compound & case & functional & remark & energy of the molecule beside the bond before it reacts (relative to the free gas and the empty glass) [eV] \\
\hline
organosilicate glass (SiCOH) with one methyl group to each Si (modelled as Si22C22O33H66) & reaction Si-CH3 + H2O → Si-OH + CH4 of one molecule with one Si-CH3 bond, at one 1.85 Å bond picked for a low transition state, with the attacked Si bonded to 2 O and 2 C, and the leaving C to 3 H and 1 Si at angles of 111°, 111° and 113° to the bond & r²SCAN on r²SCAN+rVV10 geometries & not checked against measurements; the glass is a bond-switching model & -0.32 \\
FSG (SiOF) with 7 at.% F (modeled as Si36F8O68) & reaction Si-O + HCl → Si-Cl + H-O of one molecule with one Si-O bond, at one 1.59 Å bond picked as typical, with the attacked Si bonded to 1 F and 3 O, and the leaving O to 2 Si at an angle of 153° to the bond & r²SCAN on r²SCAN+rVV10 geometries & not checked against measurements; the glass is a bond-switching model & -0.04 \\
Si2N2O in non-crystalline form & reaction Si-N + HBr → Si-Br + H-N of one molecule with one Si-N bond, single site selected for low E_TS, d(Si–N) = 1.72 Å, attacked Si bonded to 1 O + 3 N, leaving N to 3 Si, ∠Si–N–Si = 87° and 122° from this bond & r²SCAN on r²SCAN+rVV10 geometries & not checked against measurements; a learned potential made the glass & 0.86 \\
a-Si:H with 10 at.% H (H12Si108 model) & reaction Si-H + HF → Si-F + H2 of one molecule with one Si-H bond, at one 1.5 Å bond picked for a low product, with the attacked Si bonded to 1 H and 3 Si, and the leaving H to 1 Si & r²SCAN+rVV10 & not checked against measurements; a learned potential made the glass; some cells of the glass have a lower form & -0.36 \\
amorphous Si52N56H16 (a model of Si-rich SiN:H at 13 at.% H concentration) & reaction Si-N + HF → Si-F + H-N of one molecule with one Si-N bond, for one representative 1.75 Å Si–N bond, attacked Si coordinated by 4 N, leaving N by 3 Si, at 118° and 127° to the breaking bond & r²SCAN on r²SCAN+rVV10 geometries & not checked against measurements; the glass is a bond-switching model & -0.47 \\
InGaZnO4 in non-crystalline form & reaction In-O + H2O → In-OH + H-O of one molecule with one In-O bond, at one 2.12 Å bond chosen for a low-lying TS, where the attacked In has 6 O neighbors and the leaving O has 1 Zn and 2 In, at 116° and 138° to the bond & r²SCAN on r²SCAN+rVV10 geometries & not checked against measurements; a learned potential made the glass; other bonds change too; the search is unsure in glasses with a metal & -0.03 \\
non-crystalline SiC hydrogenated to 42 at.% H (cell formula Si40C44H60) & reaction Si-H + HCl → Si-Cl + H2 of one molecule with one Si-H bond, at one 1.49 Å Si–H bond selected for a low transition-state energy, attacked Si coordinated by 1 H and 3 C, leaving H by 1 Si & PBE0-D3(BJ) on r²SCAN+rVV10 geometries & not checked against measurements; the glass is a bond-switching model & -0.20 \\
amorphous Si44O66 cell representing SiOₓ at x = 1.5 & reaction Si-O + HF → Si-F + H-O of one molecule with one Si-O bond, one typical bond, r = 1.64 Å, θ(Si–O–Si) = 124°, nearest neighbors of attacked Si: 4 O, of leaving O: 2 Si & rev-vdW-DF2 on r²SCAN+rVV10 geometries & not checked against measurements; the glass is a bond-switching model & -0.46 \\